Simulation summary

[r2SCAN meta-GGA] ZrNbMo4 in No. 164: density ρ = 9.352 g/cm³, average nearest-neighbor distance = 2.762 angstrom, lattice parameter along the a axis = 4.507 angstrom, lattice parameter c = 5.733 angstrom, average of the 8 shortest interatomic distances from the Zr site = 2.811 angstrom
[r2SCAN meta-GGA] Zr4AgCu in No. 97: density ρ = 7.354 g/cm³, average nearest-neighbor distance = 2.790 angstrom, lattice parameter along the a axis = 6.864 angstrom, lattice parameter c = 5.141 angstrom, average of the 10 shortest interatomic distances from the Ag site = 2.834 angstrom
[DFT (PBEsol)] Rb2O in P63/mmc: density ρ = 2.876 g/cm³, average nearest-neighbor distance = 2.728 angstrom, lattice parameter along the a axis = 4.148 angstrom, shortest Rb nearest-neighbor distance = 2.728 angstrom; vs experiment: Rb2O (Fm-3m): density 4 g/cm³
[r2SCAN meta-GGA] WGa3 in No. 25: density ρ = 10.57 g/cm³, average nearest-neighbor distance = 2.733 angstrom, lattice parameter along the a axis = 2.775 angstrom, cell parameter along the b axis = 4.670 angstrom, lattice parameter c = 4.763 angstrom, average of the 12 shortest interatomic distances from the Ga site = 2.796 angstrom
[r2SCAN meta-GGA] AlGeP in No. 156: density ρ = 3.388 g/cm³, average nearest-neighbor distance = 2.377 angstrom, lattice parameter along the a axis = 3.917 angstrom, lattice parameter c = 9.634 angstrom, average of the 4 shortest interatomic distances from the Ge site = 2.422 angstrom
[r2SCAN meta-GGA] ordered Mg0.6Cd0.4O in No. 12: density ρ = 5.758 g/cm³, average nearest-neighbor distance = 2.150 angstrom, lattice parameter along the a axis = 10.35 angstrom, cell parameter along the b axis = 3.114 angstrom, lattice parameter c = 7.778 angstrom, lattice angle β of the conventional cell = 119.7 degrees
[r2SCAN meta-GGA] Na4AuI2Cl in No. 10: density ρ = 4.144 g/cm³, average nearest-neighbor distance = 3.003 angstrom, lattice parameter along the a axis = 7.437 angstrom, cell parameter along the b axis = 4.350 angstrom, lattice parameter c = 7.607 angstrom, lattice angle β of the conventional cell = 109.7 degrees
[rVV10] ordered TiS0.5Se1.5 in No. 12: density ρ = 4.619 g/cm³, average nearest-neighbor distance = 2.517 angstrom, lattice parameter along the a axis = 13.49 angstrom, cell parameter along the b axis = 3.540 angstrom, lattice parameter c = 12.27 angstrom, lattice angle β of the conventional cell = 116.4 degrees
[rVV10] ZrPtS2Te2 in No. 156: density ρ = 6.440 g/cm³, average nearest-neighbor distance = 2.670 angstrom, lattice parameter along the a axis = 3.861 angstrom, lattice parameter c = 12.10 angstrom, average of the 6 shortest interatomic distances from the Zr site = 2.633 angstrom
[r2SCAN meta-GGA] Mg2AuRh in No. 225: density ρ = 9.153 g/cm³, average nearest-neighbor distance = 2.738 angstrom, lattice parameter along the a axis = 6.324 angstrom, average of the 8 shortest interatomic distances from the Rh site = 2.738 angstrom
[r2SCAN meta-GGA] Hg2Tl4Cl3F in No. 21: density ρ = 6.758 g/cm³, average nearest-neighbor distance = 2.982 angstrom, lattice parameter along the a axis = 7.081 angstrom, cell parameter along the b axis = 13.20 angstrom, lattice parameter c = 7.064 angstrom, F–neighbour distance averaged over the 4 closest atoms = 2.634 angstrom
[DFT (PBEsol)] Lu2PtAl in No. 38: density ρ = 11.04 g/cm³, average nearest-neighbor distance = 2.695 angstrom, lattice parameter along the a axis = 3.834 angstrom, cell parameter along the b axis = 4.164 angstrom, lattice parameter c = 10.78 angstrom, average of the 7 shortest interatomic distances from the Lu site = 3.015 angstrom